First-principles data

1. CrBa2SbO6 [Fm-3m], (111) plane strained biaxially by +0.75%: PET-OMat-S (machine-learned potential) lowest zone-center optical phonon frequency (negative if imaginary) 116.9 cm^-1
2. InCu2Zr [Fm-3m], at 4 GPa: PBEsol bulk modulus B 151 GPa